Simulation summary

Q: What does r2SCAN ΔSCF on HSE06 geometries give for an In atom (bonded to 5 O at 2.05 to 2.20 Å; 5.2 Å into the amorphous In3GaZn2O8 from the interface) in a stack of all-amorphous HfO2-on-In3GaZn2O8 stack (remark: atoms' shifts narrowly missed their lab check; one small model of the interface)?
A: The In 3d chemical shift from the average binding energy in the bulk-like region of the amorphous In3GaZn2O8 is -0.10 eV.

Task: estimate the r2SCAN ΔSCF result for the nearest metal to an H on metal at interstitial H (charge -1) in In2O3 with an amorphous structure (remark: not checked against measurements; a learned potential made the glass; without the cell's charged background, about 0.2 eV higher per unit of positive charge; some sites include a lasting rearrangement of the glass; most sites probably have a lower form).
Answer: In 3d ⟨ΔE_b⟩ over 16 In sites (zero at the mean In binding energy of the film without defects) -0.18 eV, In 3d CLS (min. of 16 In sites, site BE minus average In BE in the defect-free film) -0.51 eV, ΔBE(In 3d) relative to the In mean in the defect-free film (max of 16 In sites) 0.23 eV, mean core-level binding-energy shift ΔE_B of In 3d (4 sites bonded to 4 O and 1 H, zero at the In average of the defect-free film) 0.00 eV and mean core-level binding-energy shift ΔE_B of In 3d (11 sites bonded to 5 O and 1 H, zero at the In average of the defect-free film) -0.27 eV

Task: estimate the HSE06 ΔSCF on r2SCAN geometries result for an In atom (neighbours O at 2.03, 2.09, 2.11, 2.26 and 2.28 Å; nearest metal In at 2.99 Å; 2.39 Å from the defect) at interstitial H (charge +1; as a hydroxyl; nearest metals In at 2.4 Å, Zn at 2.5 Å, In at 2.6 Å, Zn at 2.9 Å and In at 3.2 Å) in amorphous indium-zinc oxide (5:1 In:Zn) (remark: not checked against measurements; a learned potential made the glass; without the cell's charged background, about 0.2 eV higher per unit of positive charge).
Answer: core-electron binding energy shift ΔCEBE of In 3d from the In mean in the defect-free film 0.33 eV

Task: estimate the HSE06 ΔSCF on r2SCAN geometries result for an In atom (neighbours O at 2.05, 2.14, 2.19, 2.22, 2.25 and 2.36 Å; nearest metal Zn at 3.01 Å; 2.95 Å from the defect) at interstitial H (charge +1; as a hydroxyl; nearest metals Zn at 2.4 Å, Zn at 2.6 Å, Zn at 2.9 Å, In at 2.9 Å and In at 3.4 Å) in amorphous mixed oxide of indium, gallium and zinc in the atomic proportions 1:1:2 (remark: not checked against measurements; a learned potential made the glass; without the cell's charged background, about 0.2 eV higher per unit of positive charge).
Answer: core-electron binding energy shift ΔCEBE of In 3d from the In mean in the defect-free film 0.26 eV

Q: What does PBEsol ΔSCF on HSE06 geometries give for an In atom (bonded to 5 O at 2.09 to 2.21 Å; 2.5 Å from the defect's centre; 3.7 Å into the amorphous InGaZnO4 from the interface) at interstitial H (charge +1; 5.8 Å into the amorphous InGaZnO4 from the interface) in a stack of all-amorphous HfO2-on-InGaZnO4 stack (remark: atoms' shifts narrowly missed their lab check; one small model of the interface; includes a wider rearrangement of the stack)?
A: The In 3d XPS peak shift toward higher binding energy from the average position inside the amorphous InGaZnO4 before the defect is introduced is 0.36 eV, the In 3d initial-state shift with respect to the average binding energy in the interior of the amorphous InGaZnO4 without the defect is 0.34 eV and the ΔBE(In 3d), final-state component, w.r.t. avg. BE inside defect-free a-InGaZnO4 is 0.02 eV.

Task: estimate the HSE06 ΔSCF on r2SCAN geometries result for an In atom (neighbours O at 2.03, 2.07, 2.09, 2.23 and 2.27 Å; nearest metal Zn at 3.08 Å) in amorphous mixed oxide of indium, gallium and zinc in the atomic proportions 3:2:1 (quenched structure 2, no defects) (remark: not checked against measurements; a learned potential made the glass).
Answer: core-electron binding energy shift ΔCEBE of In 3d from the In mean in the defect-free film -0.11 eV

Q: What does LAK ΔSCF on r2SCAN geometries give for an In atom (neighbours O at 2.08, 2.10, 2.12, 2.18 and 2.29 Å; nearest metal Ga at 3.12 Å) in InGaZnO4 with an amorphous structure (quenched structure 1, no defects) (remark: not checked against measurements; a learned potential made the glass)?
A: The core-electron binding energy shift ΔCEBE of In 3d from the In mean in the defect-free film is -0.24 eV.

Task: estimate the HSE06 ΔSCF on r2SCAN geometries result for an In atom (with a share of the trapped electrons; neighbours O at 2.11, 2.19 and 2.33 Å; nearest metal Ga at 2.99 Å; 2.05 Å from the defect) at an O vacancy holding one H (charge -1; as H on metal; the missing O was bonded to 2 In and 1 Ga; nearest metals Ga at 1.8 Å, In at 1.8 Å, In at 2.0 Å, Ga at 3.2 Å and Ga at 3.2 Å) in amorphous In-Ga-Zn oxide (In:Ga:Zn = 1:3:2) (remark: not checked against measurements; a learned potential made the glass; it may ionize in a larger cell; metals trap two of the electrons, and in HSE06 such forms are almost never as stable as charge +1; without the cell's charged background, about 0.2 eV higher per unit of positive charge).
Answer: core-electron binding energy shift ΔCEBE of In 3d from the In mean in the defect-free film -1.10 eV

Q: What does LAK ΔSCF on r2SCAN geometries give for an In atom (neighbours O at 2.06, 2.07, 2.15, 2.21 and 2.38 Å; nearest metal In at 3.19 Å; 2.61 Å from the defect) at an O vacancy (charge +2; the missing O was bonded to 3 In and 1 Ga; nearest metals Ga at 2.1 Å, In at 2.2 Å, In at 2.6 Å, In at 2.6 Å and Ga at 3.3 Å) in amorphous indium-gallium oxide (2:1 In:Ga) (remark: not checked against measurements; a learned potential made the glass; without the cell's charged background, about 0.2 eV higher per unit of positive charge)?
A: The core-electron binding energy shift ΔCEBE of In 3d from the In mean in the defect-free film is 0.76 eV.

Q: What does r2SCAN ΔSCF give for an In atom (neighbours O at 2.06, 2.13, 2.15, 2.17 and 2.20 Å; nearest metal In at 3.19 Å; 2.5 Å from the defect) at interstitial H (charge +1; as a hydroxyl; nearest metals In at 2.5 Å, In at 2.7 Å, Zn at 2.8 Å, In at 2.9 Å and In at 3.0 Å) in amorphous In-Ga-Zn oxide (In:Ga:Zn = 5:1:3) (remark: not checked against measurements; a learned potential made the glass; without the cell's charged background, about 0.2 eV higher per unit of positive charge)?
A: The core-electron binding energy shift ΔCEBE of In 3d from the In mean in the defect-free film is 0.33 eV.

Task: estimate the LAK ΔSCF on r2SCAN geometries result for an In atom (with a share of the trapped electrons; neighbours O at 2.07, 2.21, 2.31 and 2.37 Å; nearest metal In at 2.75 Å; 5.71 Å from the defect) at interstitial H (charge -1; as a hydroxyl; nearest metals In at 2.6 Å, In at 2.7 Å, In at 3.0 Å, Zn at 3.0 Å and In at 3.2 Å) in amorphous In-Ga-Zn oxide (In:Ga:Zn = 4:2:3) (remark: not checked against measurements; a learned potential made the glass; metals trap two of the electrons, and in HSE06 such forms are almost never as stable as charge +1; without the cell's charged background, about 0.2 eV higher per unit of positive charge).
Answer: core-electron binding energy shift ΔCEBE of In 3d from the In mean in the defect-free film -0.23 eV

Q: What does HSE06 ΔSCF on r2SCAN geometries give for an In atom (with a share of the trapped electrons; neighbours O at 2.16, 2.26, 2.29 and 2.44 Å; nearest metal Ga at 2.71 Å; 1.89 Å from the defect) at an O vacancy (charge 0; the missing O was bonded to 1 In and 2 Ga; nearest metals Ga at 1.5 Å, In at 1.9 Å, Ga at 2.4 Å, Ga at 2.7 Å and Ga at 3.5 Å) in amorphous indium-gallium oxide (3:1 In:Ga) (remark: not checked against measurements; a learned potential made the glass)?
A: The core-electron binding energy shift ΔCEBE of In 3d from the In mean in the defect-free film is -0.33 eV.

Q: What does PBEsol ΔSCF on HSE06 geometries give for an In atom (bonded to 5 O at 2.04 to 2.19 Å; 3.1 Å from the defect's centre; 3.4 Å into the amorphous InGa3Zn2O8 from the interface) at C on O's site with added H (charge +4; spin moment 1 μB; 1.0 Å into the amorphous InGa3Zn2O8 from the interface) in a stack of all-amorphous HfO2-on-InGa3Zn2O8 stack (remark: atoms' shifts narrowly missed their lab check; one small model of the interface; the mean of any spin-split line; includes a wider rearrangement of the stack; atoms move off their sites; a lower structure may be missing)?
A: The In 3d XPS peak shift toward higher binding energy from the average position inside the amorphous InGa3Zn2O8 before the defect is introduced is 0.43 eV.

Task: estimate the r2SCAN ΔSCF result for an In atom (with a share of the trapped electrons; neighbours O at 2.20, 2.20, 2.22 and 2.40 Å; nearest metal Ga at 2.91 Å; 1.76 Å from the defect) at an O vacancy (charge 0; the missing O was bonded to 1 In and 3 Ga; nearest metals In at 1.8 Å, Ga at 1.9 Å, Ga at 2.3 Å, Ga at 2.3 Å and Ga at 3.2 Å) in amorphous In-Ga oxide (In:Ga = 1:2) (remark: not checked against measurements; a learned potential made the glass).
Answer: core-electron binding energy shift ΔCEBE of In 3d from the In mean in the defect-free film -0.22 eV

Q: What does r2SCAN ΔSCF give for the nearest metal to an H on metal at interstitial H (charge -1) in amorphous indium-zinc oxide (2:1 In:Zn) (remark: not checked against measurements; a learned potential made the glass; without the cell's charged background, about 0.2 eV higher per unit of positive charge; some sites aren't minima in HSE06; most sites probably have a lower form)?
A: The In 3d ⟨ΔE_b⟩ over 4 In sites (zero at the mean In binding energy of the film without defects) is -0.01 eV, the In 3d CLS (min. of 4 In sites, site BE minus average In BE in the defect-free film) is -0.17 eV and the ΔBE(In 3d) relative to the In mean in the defect-free film (max of 4 In sites) is 0.23 eV.

Task: estimate the r2SCAN ΔSCF result for an In atom (neighbours O at 2.05, 2.13, 2.14, 2.18 and 2.19 Å; nearest metal Ga at 3.05 Å; 3.72 Å from the defect) at interstitial H (charge +1; as a hydroxyl; nearest metals Zn at 2.4 Å, Zn at 2.4 Å, In at 2.5 Å, Zn at 2.8 Å and In at 2.9 Å) in amorphous mixed oxide of indium, gallium and zinc in the atomic proportions 5:1:6 (remark: not checked against measurements; a learned potential made the glass; without the cell's charged background, about 0.2 eV higher per unit of positive charge).
Answer: core-electron binding energy shift ΔCEBE of In 3d from the In mean in the defect-free film 0.08 eV

Task: estimate the HSE06 ΔSCF on r2SCAN geometries result for an In atom (neighbours O at 2.15, 2.18, 2.18, 2.18, 2.27 and 2.42 Å; nearest metal Zn at 3.14 Å; 2.69 Å from the defect) at interstitial H (charge +1; as a hydroxyl; nearest metals Zn at 2.5 Å, Zn at 2.7 Å, In at 2.7 Å, Zn at 2.7 Å and Ga at 2.8 Å) in amorphous mixed oxide of indium, gallium and zinc in the atomic proportions 1:3:6 (remark: not checked against measurements; a learned potential made the glass; includes a lasting rearrangement of the glass; without the cell's charged background, about 0.2 eV higher per unit of positive charge).
Answer: core-electron binding energy shift ΔCEBE of In 3d from the In mean in the defect-free film 0.72 eV

Task: estimate the LAK ΔSCF on r2SCAN geometries result for an In atom (with a share of the trapped electrons; neighbours O at 2.12, 2.12, 2.13 and 2.58 Å; nearest metal In at 2.73 Å; 4.97 Å from the defect) at interstitial H (charge -1; as a hydroxyl; nearest metals In at 2.7 Å, In at 2.8 Å, In at 2.9 Å, Ga at 2.9 Å and Ga at 2.9 Å) in amorphous mixed oxide of indium, gallium and zinc in the atomic proportions 2:1:1 (remark: not checked against measurements; a learned potential made the glass; metals trap two of the electrons, and in HSE06 such forms are almost never as stable as charge +1; includes a lasting rearrangement of the glass; without the cell's charged background, about 0.2 eV higher per unit of positive charge).
Answer: core-electron binding energy shift ΔCEBE of In 3d from the In mean in the defect-free film -0.41 eV

Task: estimate the r2SCAN ΔSCF result for a metal with a share of the trapped electrons at an O vacancy (charge 0) in amorphous mixed oxide of indium, gallium and zinc in the atomic proportions 3:1:1 (remark: not checked against measurements; a learned potential made the glass; some sites may ionize in a larger cell; some sites include a lasting rearrangement of the glass).
Answer: In 3d ⟨ΔE_b⟩ over 20 In sites (zero at the mean In binding energy of the film without defects) -0.28 eV, In 3d CLS (min. of 20 In sites, site BE minus average In BE in the defect-free film) -0.79 eV, ΔBE(In 3d) relative to the In mean in the defect-free film (max of 20 In sites) 0.07 eV, 1σ width of the In 3d core-level shift (CLS) distribution for the 20 sites where that species is In 0.24 eV, site-averaged In 3d CLS in 4-fold oxygen coordination (15 sites, site BE minus mean In BE in the defect-free film) -0.27 eV and site-averaged In 3d CLS in 5-fold oxygen coordination (3 sites, site BE minus mean In BE in the defect-free film) -0.47 eV

Q: What does HSE06 ΔSCF on r2SCAN geometries give for an In atom (neighbours O at 2.07, 2.11, 2.13, 2.19 and 2.27 Å; nearest metal In at 3.13 Å; 3.12 Å from the defect) at interstitial H (charge +1; as a hydroxyl; nearest metals In at 2.7 Å, In at 2.8 Å, In at 2.9 Å, In at 3.0 Å and In at 3.1 Å) in amorphous mixed oxide of indium, gallium and zinc in the atomic proportions 4:1:1 (remark: not checked against measurements; a learned potential made the glass; includes a lasting rearrangement of the glass; without the cell's charged background, about 0.2 eV higher per unit of positive charge)?
A: The core-electron binding energy shift ΔCEBE of In 3d from the In mean in the defect-free film is -0.40 eV.

Q: What does LAK ΔSCF on r2SCAN geometries give for an In atom (with a share of the trapped electrons; neighbours O at 2.10, 2.21 and 2.23 Å; nearest metal Zn at 2.60 Å; 4.26 Å from the defect) at interstitial H (charge -1; as a hydroxyl; nearest metals Zn at 2.3 Å, Zn at 2.3 Å, Zn at 2.6 Å, Zn at 2.7 Å and Zn at 2.9 Å) in amorphous In-Zn oxide (In:Zn = 1:5) (remark: not checked against measurements; a learned potential made the glass; it may ionize in a larger cell; metals trap two of the electrons, and in HSE06 such forms are almost never as stable as charge +1; without the cell's charged background, about 0.2 eV higher per unit of positive charge)?
A: The core-electron binding energy shift ΔCEBE of In 3d from the In mean in the defect-free film is -0.77 eV.

Q: What does r2SCAN ΔSCF give for an In atom (neighbours O at 2.06, 2.06, 2.06, 2.10 and 2.40 Å; nearest metal In at 3.17 Å; 2.39 Å from the defect) at an O vacancy (charge +2; the missing O was bonded to 3 In; nearest metals In at 1.7 Å, In at 2.3 Å, In at 2.4 Å, In at 3.1 Å and In at 3.3 Å) in amorphous mixed oxide of indium, gallium and zinc in the atomic proportions 10:1:1 (remark: not checked against measurements; a learned potential made the glass; includes a lasting rearrangement of the glass; without the cell's charged background, about 0.2 eV higher per unit of positive charge)?
A: The core-electron binding energy shift ΔCEBE of In 3d from the In mean in the defect-free film is -0.07 eV.

Q: What does r2SCAN ΔSCF give for an In atom (neighbours O at 2.09, 2.11, 2.12, 2.15 and 2.20 Å; nearest metal Zn at 3.01 Å; 2.45 Å from the defect) at an O vacancy (charge +2; the missing O was bonded to 2 In and 1 Ga; nearest metals In at 2.2 Å, In at 2.5 Å, Ga at 3.0 Å, Ga at 3.1 Å and In at 3.3 Å) in amorphous mixed oxide of indium, gallium and zinc in the atomic proportions 3:1:2 (remark: not checked against measurements; a learned potential made the glass; includes a lasting rearrangement of the glass; without the cell's charged background, about 0.2 eV higher per unit of positive charge)?
A: The core-electron binding energy shift ΔCEBE of In 3d from the In mean in the defect-free film is 0.48 eV.

Task: estimate the LAK ΔSCF on r2SCAN geometries result for an In atom (neighbours O at 2.03, 2.12, 2.14, 2.16, 2.26 and 2.59 Å; nearest metal Ga at 3.24 Å; 2.59 Å from the defect) at interstitial H (charge +1; as a hydroxyl; nearest metals In at 2.5 Å, Ga at 2.5 Å, In at 2.6 Å, Ga at 3.0 Å and Ga at 3.0 Å) in amorphous mixed oxide of indium, gallium and zinc in the atomic proportions 1:2:1 (remark: not checked against measurements; a learned potential made the glass; includes a lasting rearrangement of the glass; without the cell's charged background, about 0.2 eV higher per unit of positive charge).
Answer: core-electron binding energy shift ΔCEBE of In 3d from the In mean in the defect-free film 0.08 eV

Q: What does LAK ΔSCF on r2SCAN geometries give for a metal with a share of the trapped electrons at an O vacancy (charge 0) in amorphous indium-zinc oxide (1:2 In:Zn) (remark: not checked against measurements; a learned potential made the glass; some sites may ionize in a larger cell; some sites aren't minima in HSE06; some sites include a lasting rearrangement of the glass)?
A: The In 3d ⟨ΔE_b⟩ over 10 In sites (zero at the mean In binding energy of the film without defects) is -0.25 eV, the In 3d CLS (min. of 10 In sites, site BE minus average In BE in the defect-free film) is -0.65 eV, the ΔBE(In 3d) relative to the In mean in the defect-free film (max of 10 In sites) is 0.25 eV, the 1σ width of the In 3d core-level shift (CLS) distribution for the 10 sites where that species is In is 0.36 eV, the site-averaged In 3d CLS in 3-fold oxygen coordination (4 sites, site BE minus mean In BE in the defect-free film) is -0.08 eV and the site-averaged In 3d CLS in 4-fold oxygen coordination (3 sites, site BE minus mean In BE in the defect-free film) is -0.23 eV.

Task: estimate the HSE06 ΔSCF on r2SCAN geometries result for hydrogen at an interstitial site (H_i) in zinc-blende InP in F-43m (charge +1, atom: In with 1 H at 2.14 Å and 3 P at 2.50 Å, 2.1 Å from the defect) (remark: such values missed their lab check, which had only other elements; one k-point can split like atoms by about 0.3 eV).
Answer: In 3d core-level shift (CLS) referenced to the ideal bulk crystal 0.91 eV

Q: What does r2SCAN ΔSCF on HSE06 geometries give for an In atom (bonded to 4 O at 2.11 to 2.36 Å and 1 P at 2.61 Å; 0.1 Å into the amorphous HfO2 from the interface) in a stack of In-terminated InP(001)/HfO2 heterostructure (remark: atoms' shifts narrowly missed their lab check; one small model of the interface; includes this model's interface dipole)?
A: The core-level shift (CLS) of In 3d from its mean binding energy at interior sites of the InP is -0.07 eV.

Q: What does HSE06 ΔSCF on r2SCAN geometries give for an In atom (with a share of the trapped electrons; neighbours O at 2.14, 2.17, 2.28, 2.28 and 2.43 Å; nearest metal Zn at 2.78 Å; 1.8 Å from the defect) at an O vacancy (charge 0; the missing O was bonded to 2 In and 1 Zn; nearest metals In at 1.7 Å, Zn at 1.7 Å, In at 1.8 Å, Zn at 3.4 Å and Zn at 3.5 Å) in amorphous indium-zinc oxide (1:1 In:Zn) (remark: not checked against measurements; a learned potential made the glass)?
A: The core-electron binding energy shift ΔCEBE of In 3d from the In mean in the defect-free film is -0.06 eV.

Q: What does LAK ΔSCF on r2SCAN geometries give for an In atom (with a share of the trapped electrons; neighbours O at 2.17, 2.20, 2.23, 2.27 and 2.57 Å; nearest metal Ga at 2.82 Å; 1.77 Å from the defect) at an O vacancy (charge 0; the missing O was bonded to 1 In, 1 Ga and 1 Zn; nearest metals Ga at 1.4 Å, In at 1.8 Å, Zn at 2.5 Å, In at 3.5 Å and In at 3.5 Å) in amorphous mixed oxide of indium, gallium and zinc in the atomic proportions 1:1:4 (remark: not checked against measurements; a learned potential made the glass)?
A: The core-electron binding energy shift ΔCEBE of In 3d from the In mean in the defect-free film is -0.25 eV.

Q: What does r2SCAN ΔSCF give for the metal atom (of those within 4 Å) whose 1s level changes most at an O vacancy (charge +2) in amorphous mixed oxide of indium, gallium and zinc in the atomic proportions 2:1:3 (remark: not checked against measurements; a learned potential made the glass; without the cell's charged background, about 0.2 eV higher per unit of positive charge)?
A: The In 3d ⟨ΔE_b⟩ over 4 In sites (zero at the mean In binding energy of the film without defects) is 0.10 eV, the In 3d CLS (min. of 4 In sites, site BE minus average In BE in the defect-free film) is -0.10 eV and the ΔBE(In 3d) relative to the In mean in the defect-free film (max of 4 In sites) is 0.51 eV.

Task: estimate the r2SCAN ΔSCF result for an In atom (with a share of the trapped electrons; neighbours O at 2.14, 2.26, 2.36 and 2.56 Å; nearest metal Ga at 2.58 Å; 4.13 Å from the defect) at interstitial H (charge -1; as a hydroxyl; nearest metals Ga at 2.6 Å, Ga at 2.6 Å, Ga at 2.7 Å, Ga at 2.8 Å and Ga at 2.8 Å) in amorphous indium-gallium oxide (1:5 In:Ga) (remark: not checked against measurements; a learned potential made the glass; metals trap two of the electrons, and in HSE06 such forms are almost never as stable as charge +1; includes a lasting rearrangement of the glass; without the cell's charged background, about 0.2 eV higher per unit of positive charge).
Answer: core-electron binding energy shift ΔCEBE of In 3d from the In mean in the defect-free film -0.20 eV

Task: estimate the HSE06 ΔSCF on r2SCAN geometries result for an In atom (with a share of the trapped electrons; neighbours O at 2.07, 2.14, 2.16 and 2.21 Å; nearest metal Ga at 2.68 Å; 2.1 Å from the defect) at an O vacancy holding one H (charge -1; as H on metal; the missing O was bonded to 1 In and 2 Ga; nearest metals Ga at 1.8 Å, Ga at 1.8 Å, In at 2.1 Å, Ga at 3.6 Å and Ga at 3.6 Å) in amorphous In-Ga-Zn oxide (In:Ga:Zn = 2:3:1) (remark: not checked against measurements; a learned potential made the glass; it may ionize in a larger cell; metals trap two of the electrons, and in HSE06 such forms are almost never as stable as charge +1; without the cell's charged background, about 0.2 eV higher per unit of positive charge).
Answer: core-electron binding energy shift ΔCEBE of In 3d from the In mean in the defect-free film -0.62 eV